formula; symmetry; case; functional; remark; result
gas-phase reaction between SiF₄ and GeH₃ yielding SiF₃ and GeH₃F by abstraction; -; -; r²SCAN-D4//ωB97X-D3(BJ); "the same calculation in ωB97M-V missed its lab check on activation energies; the saddle lies below the separated products"; enthalpic barrier at 298 K from infinitely separated reactants along the doublet reaction path 146.3 kJ/mol
a-SiO₂ surface with an areal OH density of 4.1 × 10¹⁴ cm⁻²; -; "reaction (O)2Sn(NMe2)2* + H2O → (O)2Sn(NMe2)(OH)* + HNMe2 (co-reactant's ligand exchange; following O-H* + Sn(NMe2)4 → O-Sn(NMe2)3* + HNMe2 and then O-H* + O-Sn(NMe2)3* → (O)2Sn(NMe2)2* + HNMe2; the grafted Sn is bonded to two O of the surface), 1.45 nm² cell"; HSE06-D3(BJ)//r²SCAN+rVV10; one patch of a glass that a learned potential made; energy of the slab's lowest unoccupied state relative to the vacuum level after reaction and removal of any gas-phase product -2.27 eV
a-InGaZnO (In:Ga:Zn = 2:1:3); -; "Zn atom (bonded to 4 O; 3.38 Å from the defect) at an O vacancy (charge 0; the missing O was bonded to 1 Ga and 3 Zn; nearest metals Ga at 1.6 Å, Zn at 1.7 Å, Zn at 1.9 Å, Zn at 2.4 Å and Zn at 3.4 Å)"; HSE06 on r²SCAN geometries; "such values missed their lab check; a learned potential made the glass"; ⁶⁷Zn C_Q 14.8 MHz
silicon (111) surface, initially bare with a (2×2) adatom and rest-atom structure, with 3.9 × 10¹⁴ I atoms/cm² adsorbed; -; removal of one surface atom as SiI(g), 1.53 nm² cell; rev-vdW-DF2//r²SCAN+rVV10; "not checked against measurements; a rebuilt layer, which a real surface needn't reach; an upper bound"; energy required for removal at the least strongly held site found, any ligands being taken from the surface 4.68 eV
α-Al2O3; R-3c; C on O's site next to Ga on Al's site, charge 0, spin 1, about C1 symmetry, nucleus: C with 1 Ga at 1.90 Å and 3 Al at 1.94 to 2.13 Å, part of the defect and with the most spin; r²SCAN on HSE06 geometries; -; spin density integrated over the atom's Voronoi cell 1.418 electrons
the gas-phase protolysis Co(EtCp)2 + HCOOH → Co(EtCp)(HCOO) + EtCpH; -; EtCpH: 1-ethylcyclopentadiene; ωB97X-D3(BJ); -; "H-C distance (new bond, second product) 1.11 Å; Mayer's bond order for the new hydrogen-carbon bond in the second-listed product 0.92"
RuAl(110)/O-terminated α-quartz SiO₂(0001) coincidence interface with Si substituted on Ru sites; -; one solute atom per 1.26 nm², matched at 10:6 surface cells, rotated by 0°, SiO2 strained by 1.1% and -1%; RPBE; "the same calculation in r2SCAN missed its lab check; an idealized interface, with no sites tried inside the SiO2; the partner has distorted; the host has moments that may be an artifact; the interface was relaxed in a higher electronic state; the conductor would break within itself first; the fracture surfaces are metastable; the bare oxygen-rich face may have a lower form"; change in ideal work of separation per segregant atom, Rice-Wang thermodynamic model, segregant on the RuAl fracture surface (negative if embrittling) 0.15 eV
β-Ga₂O₃ (C2/m) with 4.17% As occupancy of the Ga sublattice (N_As = 1.6×10²¹ cm⁻³); -; periodic array of neutral dopants, site beside 6 O, at the undoped r2SCAN lattice, site symmetry m, no spin-orbit coupling; LAK on r²SCAN geometries; "not checked against measurements; another form is close in energy, and other methods may prefer it"; "VBM shift upon doping, with host-core alignment -0.037 eV; spectral weight P_Km(k) of the valence band edge state 94 %; As share of the VB edge 0.1 %"
dissociation of adsorbed SiH₃N(CH₃)₂ into adsorbed N(CH₃)₂ and SiH₃ on the Si-terminated (112) surface of tetragonal MoSi₂ carrying 8.1 CO per nm²; -; 1.24 nm² cell; harmonic transition-state theory on rev-vdW-DF2; "this method missed its lab check on clean surfaces' barriers; the layer has a lower arrangement that the search missed; the surface itself rearranges; counts from the reactant's rearranged layer; the top may be too high, as its layer is in a higher form than the reactant's; may include a further rebuilding of the surface; may be too fast, as any rise to the separated fragments isn't counted"; log10 of the reactive sticking coefficient at 300 °C, neglecting site blocking by the layer -23.3
m-HfO₂; -; Hf-site Si adjacent to a missing O atom, on the O site with 3 Hf neighbours at a mean 2.08 Å, net spin 1 μB at charge -1 and 0 μB at charge -2; DD-r²SCAN; such values missed their lab check; "Franck–Condon relaxation energy in charge state -1 after a vertical transition from charge state -2 0.85 eV; mean number of phonons emitted (Huang–Rhys factor) on relaxing in charge state -1 from the charge -2 geometry 24; accepting-mode phonon energy ħΩ for charge state -1, along the -1/-2 configuration coordinate 28 meV; Franck–Condon relaxation energy in charge state -2 after a vertical transition from charge state -1 0.77 eV; mean number of phonons emitted (Huang–Rhys factor) on relaxing in charge state -2 from the charge -1 geometry 22; accepting-mode phonon energy ħΩ for charge state -2, along the -1/-2 configuration coordinate 26 meV"
BAs; F-43m, no. 216; under a constant hydrostatic pressure of 8 GPa, in tension along [111], other stresses relaxed, stress and strain counted from the hydrostatic state; r²SCAN; not checked against measurements; "theoretical tensile strength, taken at the first true-stress peak 37.2 GPa; engineering tensile strain at peak stress 17.5 %"
Ni₂Si; Pnma, no. 62; phosphorus trapped by the silicon vacancy, P next to 9 Ni; r²SCAN; "not checked against measurements; the lowest interstitial has a host atom off its site, which may take a high barrier to reach; in the undisturbed crystal it would dissolve less, bind to vacancies more strongly and perhaps move faster"; "binding energy of interstitial phosphorus to the vacancy excluding ZPE (positive for attraction) 4.98 eV; E_b of interstitial P to the vacancy (with ZPE, E_b > 0 for attraction) 4.99 eV"